PdBaTe [No. 187] by r2SCAN+rVV10 → formation enthalpy -1.4 eV atom⁻¹
Hf2ZrNi4Bi2Sb2 [I-42m] by r2SCAN → per-atom electron population of the occupied Bi(6s) states 1.6, occupied Bi 6s band center relative to the valence band maximum -11.50 eV, per-atom electron population of the occupied Bi(6p) states 3.6, occupied Bi 6p band center relative to the valence band maximum -3.30 eV, per-atom electron population of the occupied Sb(5s) states 1.6, occupied Sb 5s band center relative to the valence band maximum -9.74 eV
Ba(ClO4)2·3H2O [No. 176] by r2SCAN → shortest H–O bond length 0.97 angstrom, shortest Cl–O bond length 1.44 angstrom, shortest Ba–O bond length 2.91 angstrom
SnNi5Sc12 [No. 71] by r2SCAN → total spin moment (SOC included) 0.95 μB per formula unit
PtY4TeSe2 [No. 10] by r2SCAN+rVV10 → bulk modulus B_0 70 GPa
Y6MgNi2 [Immm] by r2SCAN → CIELAB lightness 78, colour parameter a* 2, b* value 2, metric chroma C*_ab 3
NpScCa2N4 [No. 10] by r2SCAN → electric field gradient V_zz at Sc -4.51 ×10²¹ V/m², quadrupole asymmetry parameter for scandium 0.33, Sc quadrupolar coupling constant C_Q (absolute value) 24.0 MHz, max. NQR freq. (Sc) 5.09 MHz
MnP4O12 [No. 14] by r2SCAN+U → volume per atom 12 A^3/atom
Rh2La3 [No. 167] by r2SCAN → volume per atom 29 A^3/atom
CoNi2CuN [P4/mmm] by r2SCAN → width of the hyperbolic frequency range 0.00 eV, mean imaginary dielectric constant ε₂ due to interband transitions at wavelengths of 800 to 2500 nm 35
Sr6N2Po3 [No. 139] by HSE06 → computed minimum direct band gap 1.28 eV, computed band gap with SOC 1.09 eV, computed smallest direct gap including spin–orbit coupling (SOC) 1.09 eV
SnFe2MgO6 [No. 146] by r2SCAN+U → elastic modulus c11 328 GPa, elastic modulus c12 148 GPa, elastic modulus c13 115 GPa, elastic modulus c33 286 GPa, elastic modulus c44 83.5 GPa, elastic modulus c14 12.8 GPa
La2NiGa10 [I4/mmm] by r2SCAN → CIELAB lightness 83, colour parameter a* -1, b* value 3, metric chroma C*_ab 3
In2CuSe4 [No. 82] by r2SCAN+rVV10 → formation enthalpy -0.5 eV atom⁻¹
InTlGeCl6 [No. 149] by r2SCAN+rVV10 → electric field gradient V_zz at Ge 0.59 ×10²¹ V/m², quadrupole asymmetry parameter for germanium 0.00, Ge quadrupolar coupling constant C_Q (absolute value) 2.79 MHz, max. NQR freq. (Ge) 0.465 MHz, electric field gradient V_zz at Cl -9.82 ×10²¹ V/m², quadrupole asymmetry parameter for chlorine 0.79
PtYGe [No. 62] by r2SCAN → elastic modulus c44 77.2 GPa, elastic modulus c55 63.8 GPa, elastic modulus c66 46.4 GPa
kusachiite (CuBi2O4) by r2SCAN → in-plane (ab) electron effective mass 6.5 m_e, electron effective mass along the c axis 3.3 m_e
Al3Y4 [No. 191] by r2SCAN → average QTAIM atomic volume of Y 22.4 Å^3, average QTAIM atomic volume of Al 27.2 Å^3
VRhTe4 [No. 8] by r2SCAN+rVV10 → elastic modulus c44 22.0 GPa, elastic modulus c55 13.4 GPa, elastic modulus c66 25.4 GPa, elastic modulus c15 -3.5 GPa, elastic modulus c25 -4.3 GPa, elastic modulus c35 -15.7 GPa
AuY4Te3 [No. 65] by r2SCAN+rVV10 → shortest Y–Au bond length 2.90 angstrom, shortest Y–Te bond length 3.05 angstrom
Cr5NaSe8 [No. 12] by HSE06 → computed E_g 0.8 eV
CuSc8Se3 [No. 6] by r2SCAN → mean Bader charge on scandium atoms 0.98 e, mean Bader charge on copper atoms -2.59 e, mean Bader charge on selenium atoms -1.68 e
Pd5Ni2Mo [No. 55] by r2SCAN → Drude plasma frequency 3.28 eV, rms band velocity at the Fermi level 2.70 ×10⁵ m/s, product of resistivity and mean free path 15.4 ×10⁻¹⁶ Ω m², lowest free-carrier plasma energy 2.42 eV, max. plasma freq. 3.99 eV, resistivity–mean free path product along the best axis 11.8 ×10⁻¹⁶ Ω m²
CuPt3Ba2Ge4 [No. 115] by r2SCAN → electric field gradient V_zz at Ba 2.33 ×10²¹ V/m², quadrupole asymmetry parameter for barium 0.43, Ba quadrupolar coupling constant C_Q (absolute value) 13.3 MHz, max. NQR freq. (Ba) 6.86 MHz, electric field gradient V_zz at Cu 1.48 ×10²¹ V/m², quadrupole asymmetry parameter for copper 0.00
SrGaS3 [P-1] by r2SCAN → per-atom electron population of the occupied Ga(4s) states 1.0, occupied Ga 4s band center relative to the valence band maximum -7.47 eV, per-atom electron population of the occupied Ga(4p) states 1.7, per-atom electron population of the occupied S(3p) states 4.8, occupied S 3p band center relative to the valence band maximum -2.19 eV
C6H10Ag2I2N2S2 [No. 2] by r2SCAN+rVV10 → energy separation between the two highest valence bands 0.13 eV
ZnSrAsI [No. 166] by r2SCAN+rVV10 → average QTAIM atomic volume of Sr 19.2 Å^3, average QTAIM atomic volume of Zn 16.2 Å^3, average QTAIM atomic volume of As 31.9 Å^3, average QTAIM atomic volume of I 50.3 Å^3
AlNi4Si [No. 12] by r2SCAN → mean Bader charge on nickel atoms -0.65 e, mean Bader charge on aluminum atoms 2.01 e, mean Bader charge on silicon atoms 0.58 e
K4Y3UTe8 [R-3m] by r2SCAN+rVV10 → electron effective mass m* 0.51 m_e
C13H14ClN5 [No. 2] by r2SCAN+rVV10 → elastic modulus c11 29.9 GPa, elastic modulus c12 8.1 GPa, elastic modulus c13 10.2 GPa, elastic modulus c22 15.5 GPa, elastic modulus c23 9.8 GPa, elastic modulus c33 25.9 GPa
RbCO2F [No. 11] by r2SCAN → volume per atom 18 A^3/atom
ZnAuSr6 [No. 139] by r2SCAN → electric field gradient V_zz at Zn -0.29 ×10²¹ V/m², quadrupole asymmetry parameter for zinc 0.00, Zn quadrupolar coupling constant C_Q (absolute value) 0.860 MHz, max. NQR freq. (Zn) 0.258 MHz